Calculated properties

amorphous phase of Si4O5N2, reaction Si-O + H2 → Si-H + H-O of one molecule with one Si-O bond, at one 1.65 Å bond picked for a low transition state and for a low product, with the attacked Si bonded to 2 O and 2 N, and the leaving O to 2 Si at an angle of 91° to the bond, at the transition state by r2SCAN+rVV10 (remark: a learned potential made the glass; other bonds change too) => imaginary wavenumber ν̃‡ with the spectator glass atoms fixed 1108 cm-1, distance between the attacked Si and the leaving O 1.86 Å, distance from the molecule-derived attacking H to the attacked Si site 1.66 Å, H(attacking)–H(transferred) distance 0.99 Å, r(leaving O···transferred H) 1.29 Å
amorphous phase of La2Hf2O7, reaction La-O + NH3 → La-NH2 + H-O of one molecule with one La-O bond, at the TS, representative 2.57 Å La–O bond, attacked La with 6 O neighbours, leaving O with 4 La neighbours at 97°, 98°, 146° to the bond by r2SCAN+rVV10 (remark: a learned potential made the glass; other bonds change too; the attacked bond doesn't fully break; a higher saddle may lie on the way) => imaginary wavenumber ν̃‡ with the spectator glass atoms fixed 330 cm-1, distance between the attacked La and the leaving O 3.30 Å, La(attacked)–N(molecule) distance 2.51 Å, N–H distance (N from the molecule, H the transferred atom) 2.81 Å, r(leaving O···transferred H) 0.97 Å